orthorhombic ScGe$_{3}$ (Cmcm, #63), v$_\text{Ge}^{×}$ (site 2 of 3), supercell of 32 atoms
functional: r2SCAN
DOS within ~0.4 eV of E$_{F}$: 0.365 states/eV per atom

HfPt3Se8 (C2/m)
functional: rVV10
formation enthalpy: -0.54 eV/atom

Cs2RbFeF6 (Fm-3m), neutral Li interstitial, 30-atom cell
functional: HISS
computed largest E$_{g}$ near the Fermi energy: 1.721 eV
computed highest occupied to lowest unoccupied eigenvalue gap: 1.090 eV
total magnetization of the cell: 14 Bohr magnetons
maximum site-projected spin moment: 4.317 Bohr magnetons

fergusonite lanthanum orthoniobate (C2/c, #15), Sb$_\text{Nb}$, 1 out of 4
functional: LDA
remark: doubtful: it includes the strain energy of another functional's geometry
substitutional energy: 5.09 eV

hexagonal La$_{6}$RhZn$_{2}$ (P$\bar{6}$2m, #189)
functional: AM05
DOS within ~0.4 eV of E$_{F}$: 1.312 states/eV per atom

orthorhombic SrCaCuGe$_{2}$Si (Fmmm, #69), Ge$_\text{i}^{×}$, supercell of 24 atoms
functional: r2SCAN
max. displacement of host atoms: 1.273 angstrom

trigonal La$_{2}$Al$_{2}$Pb$_{3}$Ge (P3m1, #156)
functional: LDA
formation enthalpy: -0.31 eV/atom

tetragonal Ba$_{2}$Zn$_{4}$AlSn$_{3}$ (P$\bar{4}$m2, #115)
functional: r2SCAN
DOS within ~0.4 eV of E$_{F}$: 0.279 states/eV per atom

hexagonal Nb$_{2}$Ni$_{3}$Si (P6$_{3}$/mmc, #194), v$_\text{Nb}^{×}$, supercell of 36 atoms
functional: HSE06
DOS within ~0.4 eV of E$_{F}$: 0.795 states/eV per atom

rhombohedral Ta$_{2}$Fe$_{3}$Ni (R$\bar{3}$m, #166), Mo$_\text{Ta}$, 1 out of 8
functional: HSE06
DOS within ~0.4 eV of E$_{F}$: 0.445 states/eV per atom
electron spin polarization in an energy window around E$_{F}$: 27.73 %
total magnetization of the cell: 46.59 Bohr magnetons
maximum site-projected spin moment: 3.378 Bohr magnetons

trigonal AuAgF$_{6}$ (P312, #149), Cu$_\text{Ag}$, 1 out of 6
functional: r2SCAN+D3(BJ)-ATM
substitutional energy: -0.79 eV

CaMg6Y (P-6m2), neutral Mg vacancy (site 2 of 2), 48-atom cell, from the pure elements
functional: SevenNet-0 (machine-learned potential)
E$_{f}$: 0.72 eV

CuCd6InO8 (P-42m), Ga substituting for Cd (site 3 of 3), 1 in 12
functional: r2SCAN
a-axis lattice constant: 5.015 angstrom
lattice constant c: 9.719 angstrom
⟨d$_{NN}$⟩ (dopant site, 4-fold coordination): 1.868 angstrom
change in average atomic volume: -1.726 %

hexagonal Ta$_{2}$RuN$_{3}$ (P$\bar{6}$2m, #189), (10$\bar{1}$0) face, thickness t = 4.4 Å
functional: HSE12
remark: doubtful: it includes the strain energy of another functional's geometry
specific surface energy: 3.56 J/m^2

cubic PbF$_{3}$ (Fm$\bar{3}$m, #225), (001) face, thickness t = 18.0 Å
functional: HSE06
computed band gap: 3.59 eV

orthorhombic BaMgO$_{2}$ (Pnma, #62), (001) face, thickness t = 12.0 Å
functional: sX-LDA
E$_{vac}$ − E$_{VBM}$: 5.88 eV